Simulation summary

Task: estimate the DFT-HSE06 result for orthorhombic ThLiCsTe3 (space group Cmcm, no. 63).
Answer: calculated band gap 2.31 eV

Task: estimate the DFT-r2SCAN result for CuInHfSe3 (space group Cmcm).
Answer: calculated band gap 0.74 eV

Task: estimate the DFT-r2SCAN result for MgHfNi2 (space group Fm-3m).
Answer: calculated band gap 0.00 eV

Q: What does DFT-HSE06 give for monoclinic UCe2Sr3P6 (space group C2/m, no. 12)?
A: The calculated band gap is 0.00 eV.

Task: estimate the DFT-HSE06 result for C4H3CuI2N2 (space group P212121).
Answer: calculated band gap 2.03 eV

Q: What does DFT-HSE06 give for hexagonal LuBa3B9O18 (space group P6_3/m, no. 176)?
A: The calculated band gap is 7.15 eV.

Task: estimate the DFT-HSE06 result for monoclinic SnPb2F8 (space group C2/m, no. 12).
Answer: calculated band gap 5.44 eV

Q: What does DFT-r2SCAN give for Al3Np(BO3)4 (space group C2)?
A: The calculated band gap is 1.92 eV.